Simulation summary

compound, symmetry, method, wavelength of the dip in reflectivity [nm], R at the reflectance dip [%]
Sr2MgCu2Zn, "Ibam, orthorhombic", r2SCAN, 690, 70
Y2Zn16Si, "R3m, rhombohedral", r2SCAN, 720, 58
CaYAg2, "P4/mmm, tetragonal", r2SCAN, 600, 42
LaRu2Ga5, "Immm, orthorhombic", r2SCAN, 410, 39
EuCu2Ge2, "I4/mmm, tetragonal", r2SCAN, 670, 42
Cs2CoBr4Cl2, "Immm, orthorhombic", r²SCAN+U+rVV10, 700, 3
BaPt2GaGe, "P4/nmm, tetragonal", r2SCAN, 420, 33
Mg4NiBi2, "I4/mcm, tetragonal", r2SCAN, 400, 55
MnCuSb2, "Amm2, orthorhombic", r2SCAN, 480, 55
Sr3Ga3Si2, Cmcm, r2SCAN, 740, 43
Ca2PdSi2, "P4/mbm, tetragonal", r2SCAN, 520, 46
CaNi4Al8, I4/mmm, r2SCAN, 600, 44